DFT results

GeO2 on Ge(001) (model 2), O atom (bonded to 2 Ge at 1.77 to 1.80 Å with an angle of 134°; 3.5 Å from the defect's centre; 0.3 Å into the Ge from the interface) at a Ge dangling bond (backed by three Ge) (charge -1; 2.0 Å into the Ge from the interface) in a stack by DFT-HSE06 (remark: one small model of the interface) → q_O (IAO, ground state) -0.81 e
one Ta atom on free-standing monolayer 1H-MoS2 with two S vacancies, one in each face and as close as they can be, at 2% biaxial tension, at the transition state for passing through by r²SCAN+rVV10 → E$_{def}$(sheet) 3.67 eV
migration of Ca atoms through the bulk rhodium lattice by DFT-r2SCAN (remark: this method missed its lab check) → E(substitutional Ca) − E(most stable Ca state there) 0.00 eV, energy of the Ca–vacancy complex on Rh sites above the most stable Ca configuration there 1.36 eV
Si(111), with one OH on each top Si atom, etch step (*Si)3Si(OH) + H2O(g) → (*Si)2Si(OH)2 + *SiH (H2O breaking the Si-Si back bond), 1.15 nm² cell by RPBE//r²SCAN+rVV10 (remark: r2SCAN+rVV10 missed its lab check on barriers) → activation energy from the adsorbed state 2.20 eV, ΔE‡ measured from the separated reactants 1.82 eV, ΔE‡_rev 1.48 eV
Cu substituting for Al at the Σ5 (210)[001] symmetric tilt grain boundary in NiAl with the CsCl structure, one solute per 0.73 nm² of GB, occupying the most loosely packed Al site by DFT-r2SCAN (remark: not checked against measurements) → solute binding energy relative to a substitutional site in bulk NiAl, negative if bound -0.05 eV
rock salt ZnO with Se on 4.17% of the anion sites, no external stress, supercell composition Zn$_{48}$O$_{46}$Se$_2$ by DFT (LDA) (remark: not checked against measurements) → lattice parameter a 4.267 Å
clean Ru(0001), O atom (bonded to C and Ti) of intact adsorbed Ti(OiPr)4, surface concentration Γ = 0.63 nm⁻² by PBEsol ΔSCF on r²SCAN+rVV10 geometries (remark: its lab check passed, but had no case like this; a charge-transfer final state, so the main line may lie higher) → O 1s core-level binding energy (CLBE, Fermi-level reference, aligned to one measured peak) 531.40 eV
Ga-Zn-O in the amorphous phase (Ga:Zn at. ratio 1:2), O atom (bonded to 1 Ga and 2 Zn; 2.62 Å from the defect) at interstitial H (charge -1; as H on metal; nearest metals Ga at 1.7 Å, Zn at 1.7 Å, Ga at 2.6 Å, Zn at 2.9 Å and Zn at 3.3 Å) by DFT-r2SCAN (remark: not checked against measurements; a learned potential made the glass; usually not the lowest form at this charge; without the cell's charged background, about 0.2 eV higher per unit of positive charge; with the core hole its sign may differ) → initial-state chemical shift of the O 1s binding energy from its mean in the defect-free film -0.25 eV, defect-induced initial-state shift in the O 1s binding energy of the same atom -0.05 eV